At the r²SCAN level, Na2Yb(CO3)2F (#15) shows a local magnetic moment on Yb of 0.92 μ_B.